Calculated properties

At the HSE06 level, a F_{O} center in InGaZnO4 glass (avg. over sites, E_F = 0 at the VBM, F2 and O2 molecule references) (remark: this method failed its lab check; a learned potential made the glass; only 1 of 6 sites gave a value; the carrier often lies away from the defect) shows a formation energy (charge 0) of -0.07 eV.